First-principles data

compound; space group; case; method; remark; DOS near EF (about ±0.4 eV) [states/eV per atom]
9R-BaRuO3; R-3m; -; BEEF-vdW; -; 0.602
Sr2Rh2Ga3 intermetallic; C2/m; substitutional copper impurity at the rhodium site (CuRh), sublattice concentration 1/8; LDA; doubtful: the cells may differ in a second way, such as a distortion that only some of them made, so their differences needn't come from the stated change; 0.444